Simulation summary

Compound & System & Theory & Remark & Formation energy ΔE_f with the Fermi level at the center of the bandgap [eV] \\
\hline
c-BP & antisite P on the B sublattice (P_B), in the growth that favours it most & r2SCAN with HSE06 band edges & further charges may be stable & 2.44 \\
clinopyroxene ZnSiO3 & substitutional Al on the Si site (Al_Si), in the growth that favours it most & r2SCAN with HSE06 band edges & further charges may be stable & 0.88 \\